Crystal, System, Functional, Thermopower S with 1e+18 carriers/cm³ at 300 K [μV/K], Thermopower S with 1e+19 carriers/cm³ at 300 K [μV/K], Thermopower S with 1e+20 carriers/cm³ at 300 K [μV/K], Thermopower S with 1e+21 carriers/cm³ at 300 K [μV/K]
3R-AgInO₂, mobile holes (h⁺), HSE06 + spin-orbit coupling, 735, 537, 338, 144